First-principles data

SrLa₄Ag₅(1 1 0) slab (P4/mmm, #123), 10.7 Å film by GGA-PBEsol -> density of states within about 0.2 eV of the Fermi level 1.084 states/eV per atom
MnAu3 (I4/mmm), (100) surface, 6.0 Å film by r²SCAN -> density of states within about 0.2 eV of the Fermi level 0.445 states/eV per atom, largest spin moment on one atom 4.556 μB